Computed values

rev-vdW-DF2 predicts that Al(C2H5)I2 adsorbed on Al-terminated Al3Ta(110) has a shortest bond from adsorbate Al to surface Ta of 2.78 Å, a shortest bond from adsorbate Al to surface Al of 2.96 Å, a shortest bond from adsorbate I to surface Al of 2.76 Å, a Al-C bond length within the adsorbate of 2.00 Å, a C-C bond length within the adsorbate of 1.53 Å and a longest Al-I bond length within the adsorbate of 2.86 Å.